AlGa6La (space group P4/mmm); r²SCAN+SOC; heat of formation -0.35 eV atom⁻¹
AsPbSbZn (space group Cc); r2SCAN (remark: without LO-TO splitting); ω_max(Γ) 230 cm-1